We ran HSE06 on a (0 1 0)-oriented surface of Cr1 Ni3 Pt1 [C2/m] (7.2 Å slab) and found that its work function is 4.83 eV.
When a (112̄0)-oriented surface of Ag1 Ir3 Sc4 [R3̄m] (11.4 Å slab) is calculated with r2SCAN, the work function is 3.92 eV.
We ran r2SCAN on a (101̄0)-oriented surface of Au1 Cu1 Pt2 [R3̄m] (8.0 Å slab) and found that its work function is 5.26 eV.
When a (112̄0) slab of K1 Te2 Zr1 (thickness ≈ 8 Å, indices referred to the ordered cell, Na substituted for the outermost K) is calculated with PBEsol, the work function is 4.01 eV.
We ran r2SCAN on the (100) surface of SrRh2Ga2 [P4/nmm] (6.5 Å film) and found that its work function is 3.74 eV.
When the (100) surface of Mn2Zr2CGe2 [I4/mmm] (7.6 Å film) is calculated with HSE06, the work function is 3.98 eV.
When a (1 1 0)-oriented surface of In1 Ru1 Sc1 Zr1 [P4mm] (4.5 Å slab) is calculated with r²SCAN+SOC, the work function is 3.94 eV.
When a (1 0 1)-oriented surface of Ag1 Al4 [I4/mmm] (5.7 Å slab) is calculated with PBEsol, the work function is 4.23 eV.
When a (1 0 0)-oriented surface of N1 Ti1 V2 [P4/nmm] (9.0 Å slab) is calculated with rev-vdW-DF2, the work function is 3.80 eV.
When a (0 0 1)-oriented surface of Eu1 Ge1 Pt1 [P2₁3] (12.9 Å slab) is calculated with HSE06, the work function is 3.67 eV.
When a (010) slab of Ni1 Pt3 W1 (thickness ≈ 14 Å, indices referred to the ordered cell, Ir substituted for the outermost Pt) is calculated with HSE06, the work function is 5.03 eV.
We ran r2SCAN on a (100) slab of In1 Sc1 Sr1 (thickness ≈ 7 Å, indices referred to the ordered cell, Mg substituted for the outermost In) and found that its work function is 3.06 eV.